Calculated properties

- cubic ZrCoBi(100) with a cubic LiF(100) overlayer: r2SCAN+rVV10 work of separation W_sep 0.558 J/m2, shortest interfacial contact distance 2.03 angstrom, interface dipole (ID) -0.964 eV
- LiZnBe5BO8 in P-42m: DFT (r2SCAN) shear modulus G 127 GPa, Young modulus 315 GPa
- Mo(110) bonded to NaTaO3(120): r2SCAN+rVV10 interface spacing 1.29 angstrom
- TiV in Pm-3m: DFT (r2SCAN) magnetic moment 0.00 Bohr magnetons per atom
- MgPd11P2 in P4/mmm, (1 1 4) face: DFT (r2SCAN) surface formation energy 1.38 J/m2
- monoclinic Ni3Sn4(001) with an orthorhombic ScSi(010) overlayer, coincidence cell 4: r2SCAN+rVV10 work of separation W_sep 2.01 J/m2, shortest interfacial contact distance 2.38 angstrom, work function difference (ScSi minus Ni3Sn4) -1.72 eV
- P-4m2 InGaAs2(112) [zincblende (110)] on P-4m2 HgCdTe2(100) [zincblende (110)]: r2SCAN+rVV10 work of separation W_sep 0.478 J/m2, shortest interfacial contact distance 2.52 angstrom, interface dipole (ID) 0.0577 eV
- orthorhombic NiSb2(101) with a cubic Al(100) overlayer: r2SCAN+rVV10 work of separation W_sep 1.39 J/m2, shortest interfacial contact distance 2.48 angstrom, work function difference (Al minus NiSb2) -0.298 eV
- 1L-In2Se3-oct/1L-WSSe: r2SCAN+rVV10 with HSE06 band edges (remark: unreliable, as it has next to no gap) CBM of In2Se3-oct relative to WSSe -1.76 eV
- tetragonal CuBS2(101) with a cubic ZnS(110) overlayer: r2SCAN+rVV10 work of separation W_sep 0.901 J/m2, shortest interfacial contact distance 2.16 angstrom, interface dipole (ID) 0.207 eV
- cubic BP(110) covered by cubic NaF(100), coincidence cell 2: r2SCAN+rVV10 with HSE06 band edges VBM of NaF relative to BP -2.48 eV, CBM of NaF relative to BP 4.40 eV
- Y2CTe in P63/mmc: r2SCAN+rVV10 crystal density 5.93 g cm⁻³, formation energy ΔEcp relative to the most competing phases -39 meV/atom, cohesive energy Ec 5.84 eV atom⁻¹, total density of states (TDOS) at EF 0.10 per eV per atom
- Os(0001) bonded to WO3(−101): r2SCAN+rVV10 interface spacing 1.99 angstrom
- P3121 Te(10-10) on Fm-3m ZrO2(110): r2SCAN+rVV10 with HSE06 band edges VBM of Te relative to ZrO2 2.03 eV, CBM of Te relative to ZrO2 -2.56 eV
- hexagonal AlN(10-10) with a cubic Al(100) overlayer, coincidence cell 2: r2SCAN+rVV10 (remark: this method failed a lab check: work of separation) work of separation W_sep 2.15 J/m2
- hexagonal Zr(10-10) with a hexagonal Mg(10-10) overlayer, coincidence cell 2: r2SCAN+rVV10 work of separation W_sep 2.15 J/m2, shortest interfacial contact distance 2.90 angstrom, work function difference (Mg minus Zr) -0.269 eV